Crystal	Space group	Case	Theory	Remark	Result
CH3C(C)CH2* → CH3C(C)CH* + H* on Mo(110)	-	-	optB88-vdW//rev-vdW-DF2	the same calculation in rev-vdW-DF2 missed its lab check	activation energy from the adsorbed reactant 0.48 eV
gas-phase dissociative electron attachment e⁻ + BMe2(NCO) → BMe(NCO) + CH3⁻	-	-	CCSD(T)//ωB97X-D3(BJ)	not checked against measurements	thermochemical reaction threshold ΔE(0 K) 4.32 eV
Ir (iridium)	Fm-3m, #225	O–vacancy complex, O adjacent to 3 Ir	RPBE on rescaled r²SCAN geometries	not checked against measurements	binding energy of interstitial oxygen to the vacancy excluding ZPE (positive for attraction) 1.96 eV; zero-point-corrected vacancy binding energy E_bind of interstitial O (ZPE from r2SCAN, positive when binding is favorable) 2.00 eV
Nb on Mo's site in free-standing monolayer MoS2 (2H) under 4% biaxial tension	-	-	r²SCAN+rVV10	not checked against measurements	neutral-defect formation energy versus bcc Nb and bcc Mo -1.05 eV
monoclinic ZrO2	P21/c	vacancy of O next to a vacancy of Zr, charge -3, spin 1/2, on the O site with 3 Zr at a mean 2.09 Å, about C1 symmetry, nucleus: Zr with 7 O at 2.06 to 2.28 Å, 3.39 Å from the atom with the most spin	PBEsol on HSE06 geometries	-	spin density integrated over the atom's Voronoi cell 0.016 electrons
amorphous InGaZnO4 of low density (5.24 g/cm³)	-	O atom (bonded to 1 In, 1 Ga and 2 Zn; 2.93 Å from the defect) at interstitial H (charge +1; as a hydroxyl; nearest metals Zn at 2.4 Å, In at 2.6 Å, In at 2.9 Å, In at 3.1 Å and Ga at 3.2 Å)	DFT-r2SCAN	such values missed their lab check; a learned potential made the glass; the sign means little, as η is near 1	¹⁷O C_Q 2.24 MHz; η_Q 0.95
wurtzite gallium nitride	P6_3mc, #186	titanium in an interstitial position, energetically preferred configuration in each charge state	DD-r²SCAN	not checked against measurements	relaxation volume in charge state +3 with the Fermi level at the valence band maximum 16.1 Å3; V_rel (q = +3, E_F = CBM) 34.2 Å3; strain derivative of the defect formation energy, dE_f/dε, for biaxial tension in the (001) plane, q = +3, E_F at the VBM -420 meV/%; first derivative of the defect formation energy with respect to tensile strain, [100] uniaxial stress, q = +3, Fermi level pinned at the top of the valence band -141 meV/%
the gas-phase dissociative electron attachment e⁻ + GaCl2(Me-amd) → GaCl2⁻ + Me-amd	-	Me-amd: N,N'-dimethylacetamidinato	r²SCAN-D4//ωB97X-D3(BJ)	not checked against measurements	thermochemical reaction threshold ΔE(0 K) 0.96 eV
gas-phase protolysis Cu(acac)2 + N2H4 → Cu(NH2NH)(acac) + Hacac	-	Hacac: acetylacetone (enol), acac: acetylacetonate	r²SCAN-D4//ωB97X-D3(BJ)	the same calculation in ωB97M-V missed its lab check on activation energies; the saddle lies below the separated products	enthalpy barrier at 298 K with respect to the free reactants on the doublet potential energy surface 35.9 kJ/mol
amorphous indium gallium oxide with an atomic In:Ga ratio of 3:1	-	O vacancy holding one H (charge 0; as H on metal; the missing O was bonded to 2 In and 2 Ga; nearest metals Ga at 2.0 Å, In at 2.3 Å, Ga at 2.4 Å, In at 2.4 Å and Ga at 3.4 Å)	DFT-r2SCAN	not checked against measurements; a learned potential made the glass; it may ionize in a larger cell; this form is never the stable one in HSE06	standard deviation of the full EPR spectrum due to In, Ga and H hyperfine splittings 409.6 mT; overall ESR hyperfine broadening from In, Ga and H nuclei (standard deviation σ, single dominant nucleus excluded) 135.0 mT; participation ratio P of the spin distribution (~180-atom cell, whole cell = 1) 0.040
amorphous In-Ga-Zn oxide (In:Ga:Zn = 1:1:4)	-	O atom (bonded to 1 In and 3 Zn; 3.84 Å from the defect) at an O vacancy holding one H (charge +1; as H on metal; the missing O was bonded to 1 In and 3 Zn; nearest metals Zn at 1.9 Å, Zn at 1.9 Å, Zn at 1.9 Å, In at 2.4 Å and Zn at 3.4 Å)	LAK on r²SCAN geometries	such values missed their lab check; a learned potential made the glass	¹⁷O C_Q -2.11 MHz
the reaction TaCp(CO)4(g) + 3 AlH3(N(CH3)3)(g) → Al3Ta(s) + CpH(g) + 3 N(CH3)3(g) + 4 CO(g) + 4 H2(g)	-	-	RPBE//rev-vdW-DF2	this method missed its lab check, putting depositions too far uphill	ZPE-uncorrected reaction energy (electronic energies only) 1.51 eV; thermodynamic driving force as ΔG of reaction at 200 °C, each gas at 1 bar -3.78 eV; thermodynamic driving force as ΔG of reaction at 300 °C, each gas at 1 bar -4.81 eV; thermodynamic driving force as ΔG of reaction at 400 °C, each gas at 1 bar -5.83 eV
Ru(EtCp)2 adsorbed on Al-terminated RuAl(100) precovered with 14.9 Al per nm²	-	surface cell area 1.61 nm²	rev-vdW-DF2	the layer is metastable	maximum C–C bond distance in the adsorbate 1.53 Å; maximum Ru–C bond distance in the adsorbate 2.20 Å
heavily niobium-doped SnO2 (P42/mnm) with 2.08% tin-site substitution (5.7×10²⁰ cm⁻³)	-	without spin-orbit coupling, periodic arrangement of neutral dopant atoms, undoped bulk r2SCAN cell dimensions	DFT-r2SCAN	the same calculation in HSE06 missed its lab check; dopant states pin the Fermi level, so the carrier count is an estimate	optical band gap widening of the undoped host with the same number of electrons in the rigid-band model 0.956 eV; rigid-band conductivity effective mass of the pure host at the same free-electron density 0.335 m_e; unscreened Drude plasma frequency of the pure host with equivalent rigid-band electron doping 1.44 eV
gaseous SiF(OMe)2⁺	-	singlet, cation of: fluorodimethoxosilicon	ωB97X-D3(BJ)	-	energy of zero-point vibrations 2.454 eV
TiAl (titanium aluminide)	P4/mmm, #123	free-standing (111) slab, 0.92 nm thick,, orientations relative to the four-atom cell axes, thickness of 4 atomic planes, conduction along [1-10] at 300 K	RPBE on rescaled r²SCAN geometries	not checked against measurements; functionals differ widely on its moments	ballistic conductance per unit width at E − E_F = -0.2 eV 6.48 G₀/nm; ballistic conductance per unit width at E − E_F = -0.1 eV 5.95 G₀/nm; ballistic conductance per unit width at E − E_F = +0.1 eV 7.32 G₀/nm; ballistic conductance per unit width at E − E_F = +0.2 eV 6.86 G₀/nm
reaction Rh(acac)(cod)* → Rh(CH3C(O)CHC(CH2)O)(cod)* + H* on Rh(111) precovered with 10.2 Si per nm²	-	1.57 nm² cell, acac: acetylacetonate, cod: 1,5-cyclooctadiene	optB88-vdW//rev-vdW-DF2	the same calculation in rev-vdW-DF2 missed its lab check on clean surfaces' barriers; the barrier may be far too high, as the path may not begin at the reactant's lowest pose; only an estimate, as no saddle converged; it binds differently on the clean surface	transition-state destabilization relative to the clean surface, both energies referenced to the gas (positive = less stable) -0.15 eV
hexagonal lanthanum oxide	P-3m1, #164	missing lanthanum atom, spin magnetic moments of 1 and 0 μB in charge states -2 and -3, respectively	DFT-r2SCAN	one charge is never the lowest (negative U); such barriers missed their lab check, and real ones can be far lower	height of the crossing point above the initial-state minimum in the configuration coordinate diagram, electron capture at q = -2 0.86 eV
OH-terminated amorphous SiO2 (4.1 OH nm⁻²)	-	Sn atom (in a molecule with no bond to the surface; bonded to 4 N) of intact adsorbed Sn(NMe2)4, adsorbate coverage of 0.69 per nm²	PBEsol ΔSCF on r²SCAN+rVV10 geometries	not checked against measurements; one small patch, and a learned potential made the glass; the surface is metastable, as it has a lower form; at best metastable, as a reacted form is lower	core-level Sn 3d5/2 binding-energy shift (relative to Sn bonded to 4 N in gaseous Sn(NMe2)4) 0.87 eV
an isolated pair of neutral Br and Ag atoms	-	lowest electronic state found, head-on collision, by centre-of-mass energy	scalar-relativistic PBE0	not checked against measurements	distance of closest approach r_0 at E = 1 eV 1.842 Å; distance of closest approach r_0 at E = 3 eV 1.761 Å; distance of closest approach r_0 at E = 10 eV 1.598 Å; distance of closest approach r_0 at E = 30 eV 1.385 Å; distance of closest approach r_0 at E = 100 eV 1.126 Å; distance of closest approach r_0 at E = 300 eV 0.900 Å
amorphous In-Ga-Zn-O (In:Ga:Zn = 5:1:3)	-	H on metal at an O vacancy holding two H (charge 0)	LAK on r²SCAN geometries	such values missed their lab check, which had only other elements; a learned potential made the glass; some sites include a lasting rearrangement of the glass	²H nuclear quadrupole coupling constant C_Q (mean absolute value, 8 sites) 0.053 MHz; smallest absolute ²H quadrupole coupling constant C_Q among 8 sites 0.035 MHz; unsigned quadrupolar coupling C_Q of the ²H nucleus, greatest value among 8 sites 0.062 MHz; standard deviation (1σ) of the magnitude of the ²H quadrupolar coupling constant C_Q over 8 sites 0.009 MHz
Cl substituting for one Si atom at a depth of 0.4 Å in Sc-terminated ScSi(010)	-	axes c < a < b, Cl relaxes off the site	rev-vdW-DF2	-	height of Cl relative to the top atomic plane of the clean surface 1.26 Å; Δr(Cl) relative to the lattice site 1.66 Å; shortest Cl–Sc distance 2.87 Å; Bader charge on Cl -0.86 e; max. host atom displacement 0.12 Å
gaseous ZrFCl3⁻	-	doublet, anion of: trichlorofluorozirconium	ωB97X-D3(BJ)	-	Zr–F distance 1.952 Å; Zr–Cl interatomic distance (central atom to ligand) 2.443 Å; minimum bond angle θ(Cl–Zr–Cl) 99 °; largest chlorine–zirconium–chlorine bond angle 134 °; smallest angle subtended at zirconium by its chlorine and fluorine neighbours 98 °; θ_max(Cl–Zr–F) 135 °
fcc Cu(111) / L10 TiAl(101) junction	-	stack order bottom → top, 18:7 coincidence-lattice match, strained by at most 1%, twist angle 19° between consecutive crystals' close-packed rows	DFT-PBEsol	the same calculation in r2SCAN missed its lab check; an idealized interface	W_adh, TiAl on Cu 3.14 J/m^2
hydroxyl-covered monoclinic HfO2(-111) with OH densities of 2.3 nm⁻² (terminal) and 2.3 nm⁻² (bridging)	-	F atom (bonded to C, and to Hf of the surface) of intact adsorbed hexafluorobutadiene, adsorbate coverage of 0.76 per nm²	HSE06 ΔSCF on r²SCAN+rVV10 geometries	not checked against measurements; a bond of the surface opens	F 1s binding energy shift vs. C-bonded F in gaseous C4F6 (F–C bond length 1.31 Å) -1.29 eV
freestanding (100) film of cubic-phase CeO2 (fluorite, space group Fm-3m) with a thickness of 6 cation layers	-	each surface carrying 3 added H2O per 29 Å²	HSE06 on r²SCAN+rVV10 geometries	not checked against measurements	energy relative to the bulk cubic (fluorite, Fm-3m) phase and free H2O at 0 K -53.9 meV per cation
freestanding (11-20)-oriented α-Ga2O3 (corundum structure, R-3c) film 2 cation layers thick	-	indices defined for lattice constants 5.0, 5.0, 13.4 Å, nothing adsorbed	LDA on r²SCAN+rVV10 geometries	not checked against measurements	energy of the crystal that it was cut from relative to the bulk β (C2/m) phase -6.1 meV per cation
single ruthenium adatom on suspended monolayer NbS2 (1H polytype) without defects	-	at the site with the largest binding energy	rev-vdW-DF2	-	μ_Ru (Hirshfeld) 0.00 Bohr magnetons; net spin moment 0 Bohr magnetons
amorphous In-Ga-Zn-O (In:Ga:Zn = 2:3:1)	-	Zn atom (bonded to 4 O; 3.22 Å from the defect) at interstitial H (charge -1; as H on metal; nearest metals Zn at 1.6 Å, Ga at 2.6 Å, Ga at 2.7 Å, Ga at 3.1 Å and Ga at 3.1 Å)	HSE06 on r²SCAN geometries	such values missed their lab check; a learned potential made the glass; usually not the lowest form at this charge	⁶⁷Zn quadrupolar coupling constant C_Q -18.7 MHz
O-doped InP (F-43m, 3.1×10²⁰ cm⁻³, 1.56% of P sites substituted)	-	non-SOC calculation, ordered array of charge-neutral dopants, undoped r2SCAN+rVV10 cell parameters	TASK on r²SCAN geometries	not checked against measurements; its carriers are neither clearly free nor bound	change in VBM energy due to doping, with the host atom cores as reference -0.028 eV; spectral weight retained by the valence band edge 96 %; O character of the VBM 0.4 %; valence band edge spin splitting (minority minus majority) 0.005 eV
Fe2P-type Pt2Ge	P-62m	r2SCAN structure	LAK + Boltzmann transport with a constant mean free path	not checked against measurements	three-axis-averaged transverse orbital Δρ/ρ(0) at Bℓ = 100 T nm (ℓ the mean free path) 1.7 %; three-axis-averaged transverse orbital Δρ/ρ(0) at Bℓ = 1000 T nm (ℓ the mean free path) 52 %; three-axis-averaged longitudinal orbital magnetoresistance at Bλ = 100 T·nm 0.51 %; three-axis-averaged longitudinal orbital magnetoresistance at Bλ = 1000 T·nm 12 %
gaseous SnCl(NMe2)2	-	name: chlorobis(dimethylamido)tin	ωB97M-V without VV10//ωB97X-D3(BJ)	-	molecular dipole moment 3.27 D